crystal; space group; case; method; remark; result
InGaSSe2; R3m; -; PET-OMat-S+D3(BJ) (machine-learned potential); -; lowest q = 0 optical phonon frequency ν_opt (minus sign if imaginary) 33.77 cm^-1
As2CaRb2Sr; No. 115; point defect Va_Ca^0, 24-atom supercell; r²SCAN; -; "mean outward relaxation of the nearest neighbours around the defect 0.316 Å; maximum host-atom displacement 0.316 Å"
InMgPd6; No. 65; -; r²SCAN; -; volume 15.7 Å³ per atom
Ge9Si6Sn; No. 160; point defect Va_Ge^0 (site 2 of 9), 48-atom supercell, referenced to the pure elements; r²SCAN+SOC; doubtful: it includes the strain energy of another functional's geometry; defect formation energy 3.07 eV
Pd2SiY; No. 194; -; GGA-PBEsol; -; DOS near EF (about ±0.2 eV) 0.455 states/eV per atom
Al4Ir5Ta; No. 123; -; r²SCAN; -; DOS near EF (about ±0.4 eV) 0.192 states/eV per atom
CuMg5; No. 189; -; r²SCAN; -; volume 19.7 Å³ per atom
Ti2IrSi2; C2/m; Mn substituting for Ir, 1 in 6; HSE; doubtful: it includes the strain energy of another functional's geometry; ΔE_sub 2.85 eV